Calculated properties

r2SCAN meta-GGA gives Sn2HfSiO8 (#35) (remark: without LO-TO splitting) a highest zone-center phonon of 824 cm-1.
v2-sregTM gives the cesium gold aluminum fluoride CsAuAlF6 (#5) a density of states within about 0.2 eV of the Fermi level of 0.608 states/eV per atom.
rVV10 predicts that ZrMo3S6Te2 (#156) has a volume of 21.3 Å³/atom.
DFT-LDA gives intermetallic Ir5CuAl4 (#123) (using the Ni5CuAl4 cell parameters) a density of states within about 0.2 eV of the Fermi level of 0.234 states/eV per atom.
HSE06 hybrid DFT gives V4GaGeC2 (#187) a bulk modulus of 208 GPa.
r2SCAN meta-GGA predicts that WNb2 (P-1) (on the lattice of WMo2) has a mean distance to the nearest neighbour of 2.696 Å and a mean distance from the Nb site to its 8 nearest neighbours of 2.737 Å.
GFN1-xTB (tight binding) gives Cu2ZnI2Cl2 (#35) a hole mass (harmonic mean over directions) of 1.135 m_e, a shear modulus (Hill average) of 12.14 GPa, a Young's modulus (Hill average) of 32.27 GPa, a highest zone-centre vibration of the computed cell of 232.8 cm⁻¹, an energy of mixing from Cu2ZnI4 and Cu2ZnCl4 in the P-42m structure of -21.06 meV/atom and a Poisson's ratio (Hill average) of 0.329.
PET-OMat-S (machine-learned potential) predicts that the cesium copper telluride CsCuTe (#187) has a formation energy of -0.58 eV/atom.
SevenNet-0 (machine-learned potential) gives BaSr5SSe3Te2 (Cm) (-1.6% uniaxial strain along [100]) an energy relative to the unstrained cell of 1.663 meV/atom and a uniaxial stress, positive in tension of -0.988 GPa.
HSE06 hybrid DFT gives intermetallic TaNbWRu (#99) a density of states within about 0.2 eV of the Fermi level of 0.278 states/eV per atom, a mean Fermi velocity of 4.787 10⁵ m/s, a shear modulus (Hill average) of 115.3 GPa, a Young's modulus (Hill average) of 302.1 GPa, an elastic constant C11 of 486.9 GPa and an elastic constant C12 of 162.2 GPa.
DFT (PBEsol) predicts that Cs2KRbCa4Sb4 (I4mm) has a static dielectric constant of 12.4.
BLYP predicts that Na2Pd3O4 (Immm) (+2% uniaxial strain along [001], other dimensions held) has a calculated band gap of 0.18 eV.
DFT (PBEsol) predicts that intermetallic RhNiCuSn (#216) (using the RhNiCuGa cell parameters) has a calculated band gap of 0.00 eV.
HSEsol gives intermetallic CoNi3Pd2 (#156) (using the CoNi3Cu2 cell parameters) a density of states within about 0.2 eV of the Fermi level of 0.480 states/eV per atom, a spin polarisation near the Fermi level of -47.39 % and a largest spin moment on one atom of 1.972 μB.
HISS gives KRbLaYS4 (P2/m) (remark: doubtful) an electron effective mass of 0.56 m_e.
DFT (PBEsol) gives WSnS2Te2 (#5) (remark: doubtful) a mean electronic relative permittivity of 9.297 and a long-wavelength refractive index (mean over directions) of 3.049.
r2SCAN meta-GGA gives BaTa2As2O11 (R-3m) (+1.2% biaxial strain in the (11-20) plane) a volume of 15.8 Å³/atom.
DFT (PBEsol) predicts that L10 VRh has a density of states within about 0.2 eV of the Fermi level of 1.067 states/eV per atom and a mean Fermi velocity of 4.454 10⁵ m/s.
B1WC predicts that Ca3Sb2S4Te2 (R-3m) (+1.5% biaxial strain in the (0001) plane) has a calculated band gap of 1.51 eV.
DFT (PBEsol) gives intermetallic V4Cr (#87) a density of 6.775 g/cm³, a mean distance to the nearest neighbour of 2.494 Å, a lattice constant a of 6.563 Å, a lattice constant c of 2.910 Å and a mean distance from the V site to its 14 nearest neighbours of 2.706 Å.
vdW-DF2 predicts that the zirconium niobium tungsten nitride Zr3Nb2WN6 (#156) has a formation energy of -1.12 eV/atom.
DFT-LDA predicts that cesium azide (CsN3) (#166) has a lowest optical phonon at the zone centre (negative if imaginary) of 124.9 cm⁻¹.
PET-OMat-S (machine-learned potential) predicts that Zr2TiPd2In3 (Amm2) has a shear modulus (Hill average) of 43.95 GPa, a Young's modulus (Hill average) of 115.7 GPa, a Poisson's ratio (Hill average) of 0.316, a longitudinal speed of sound in a polycrystal of 4.479 km/s, a transverse speed of sound in a polycrystal of 2.324 km/s and an elastic Debye temperature of 284.9 K.
LMBJ gives the yttrium indium aluminum nitride Y2In2AlN5 (#166) an electron effective mass of 0.53 m_e.
r2SCAN+SOC predicts that VCu (P4/nmm) (at 16 GPa) has a density of states within about 0.2 eV of the Fermi level of 1.061 states/eV per atom.
PET-OMAD-S (machine-learned potential) predicts that the cadmium magnesium sulfide CdMg2S3 (#119) (remark: without LO-TO splitting) has a highest zone-center phonon of 363 cm-1.
r2SCAN+SOC predicts that In4Sb3Se (#25) has a formation energy of -0.15 eV/atom.
r2SCAN meta-GGA predicts that CdHg2Se3 (Cmc21) has a density of 7.077 g/cm³, a mean distance to the nearest neighbour of 2.662 Å, a lattice constant a of 13.07 Å, a lattice constant b of 7.551 Å, a lattice constant c of 7.135 Å and a mean distance from Se to its 4 nearest neighbours of 2.671 Å.
r2SCAN meta-GGA predicts that Co2NiIn2 (R3m) (on the lattice of Co2NiAl2) has a mean distance to the nearest neighbour of 2.408 Å and a mean distance from the In site to its 14 nearest neighbours of 2.639 Å.
PET-MAD-S 1.6 (machine-learned potential) predicts that intermetallic LuCu4In (#216) (remark: without LO-TO splitting) has a highest zone-center phonon of 284 cm-1.
HSE06 hybrid DFT gives the lead magnesium tin selenide Pb2MgSnSe4 (#10) (uniaxially strained by +1.5% along [010]) a volume of 26.8 Å³/atom.
r2SCAN+D3(BJ) gives CdGa2HfO6 (P-3m1) an electron effective mass of 0.32 m_e.